DFT results

r2SCAN, against HSE06's band edges predicts that a bismuth substitutional on sulfur (Bi(S)) in Cd5OS4 in I-4m2 has a defect luminescence band maximum of 1.16 eV and a classical barrier for nonradiative carrier capture of 0.81 eV.
r2SCAN+rVV10 gives intermetallic Ba3CdGa in Cmcm (remark: the magnetic order is undecided) a magnetization M of 0.04 μB per atom.
r2SCAN meta-GGA gives MnGe15Te8Se8 in P1 a maximum local magnetic moment of 4.34 μ_B, a magnetic polarization J of 0.00 T and an energy gain of the FM state over the most stable alternative spin configuration of -2 meV per magnetic atom.
r2SCAN meta-GGA gives V12MnGe3 (vanadium manganese germanide) in Pmmm a maximum local magnetic moment of 2.10 μ_B, a magnetic polarization J of 0.05 T, an abs((N_↑ − N_↓)/(N_↑ + N_↓)) at EF of 20 % and an energy gain of the FM state over the most stable alternative spin configuration of 11 meV per magnetic atom.
DFT (PBEsol) predicts that tungsten tetraboride in P6_3/mmc has a heat of formation of -0.27 eV/atom.
r2SCAN+rVV10 predicts that the (11-2) surface plane of Pb7CdTi12O32 (lead cadmium titanium oxide) in Cm has a specific surface energy of 0.67 J/m^2.
r2SCAN meta-GGA predicts that Ni48SiB15 in Cm (treated as non-magnetic) has a theoretical density of 8.42 g/cm3, an atomisation energy per atom of 5.25 eV/atom and a DOS at the Fermi level of 0.651 per eV per atom.
r2SCAN meta-GGA gives TiNbAlC (titanium niobium aluminum carbide) in P-3m1 an elastic shear modulus of 124 GPa and a modulus of elasticity of 297 GPa.
r2SCAN+rVV10 gives CsNi2Se2 in I4/mmm (remark: the magnetic order is undecided) a maximum local magnetic moment of 0.99 μ_B, a magnetic polarization J of 0.25 T, an abs((N_↑ − N_↓)/(N_↑ + N_↓)) at EF of 44 % and an energy gain of the FM state over the most stable alternative spin configuration of 1.5 meV per magnetic atom.
r2SCAN meta-GGA gives AgBiPtS2 (silver bismuth platinum sulfide) in Cmc2_1 a theoretical density of 8.65 g/cm3, an energy relative to the most stable decomposition products of 115 meV per atom and an atomisation energy per atom of 3.61 eV/atom.
r2SCAN meta-GGA gives CsCuS4 (cesium copper sulfide) in P2_12_12_1 a theoretical density of 3.36 g/cm3, an energy relative to the most stable decomposition products of 1 meV per atom and an atomisation energy per atom of 3.26 eV/atom.
r2SCAN meta-GGA gives the (110) surface plane of intermetallic Cu7Au in Fm-3m a work function φ of 4.59 eV.
HSE06 hybrid DFT predicts that MgAl2SiN4 in I-42m has a calculated minimum direct energy gap of 4.69 eV, a theoretical density of 3.22 g/cm3 and an energy relative to the most stable decomposition products of 44 meV per atom.
r2SCAN meta-GGA gives Sc3AlB (scandium aluminum boride) in Pm-3m a theoretical density of 2.86 g/cm3, an energy relative to the most stable decomposition products of 161 meV per atom, an atomisation energy per atom of 4.71 eV/atom and a DOS at the Fermi level of 0.98 per eV per atom.
r2SCAN+rVV10 gives Y3N2 (yttrium nitride) in R-3m an elastic shear modulus of 50 GPa and a modulus of elasticity of 128 GPa.
r2SCAN+rVV10 gives the (11-23) surface of CdAl4Sb4S in R3m (remark: may be polar) a specific surface energy of 0.80 J/m^2.
r2SCAN+rVV10 gives Pr3CuSi3 (praseodymium copper silicide) in Imm2 a theoretical density of 5.91 g/cm3, an energy relative to the most stable decomposition products of 11 meV per atom and a DOS at the Fermi level of 0.47 per eV per atom.
the study of adsorption in HSE06 (starting from r2SCAN+rVV10's structures) gives the (010) surface of GaAlTe3 in Cc a H adsorption energy (HSE06) of 0.54 eV.
r2SCAN+rVV10 gives Hf3Si (hafnium silicide) in P4_2/n an elastic shear modulus of 74 GPa and a modulus of elasticity of 189 GPa.
r2SCAN meta-GGA predicts that intermetallic YPd8 in I4/mmm has a B0 of 159 GPa.
HSE06 hybrid DFT gives praseodymium zirconate in Fd-3m (remark: 4f levels left out) a calculated band gap of 5.27 eV.
r2SCAN+U predicts that the (001) surface of Rh2O3(II)-type Fe2O3 in Pbcn has a specific surface energy of 1.48 J/m^2. Experiment gives Fe2O3 (R-3c) a mean surface energy of 1.357 J/m².
r2SCAN meta-GGA predicts that the (110) surface plane of Cr3Si-type V3As has a specific surface energy of 2.34 J/m^2.
TDDFT on the F centre (PBE0, in an embedded cluster) gives sodium fluoride in F-43m a band-averaged optical absorption energy of the F centre calculated with TD-DFT of 3.38 eV, a position of the lowest-energy component of the F-center band from time-dependent DFT of 3.38 eV and an energy splitting ΔE of the F center's optical absorption band in TDDFT of 0.00 eV.